Formula & Symmetry & Functional & Remark & Energy of mixing ΔE_mix (reference states: Ga3P2Sb and Ga3N2Sb, both in space group Cm) [meV per atom] \\
\hline
Ga3PNSb & Cm & DFT (r2SCAN) & doubtful: the cell and its end members may not have kept one structure & 162.3 \\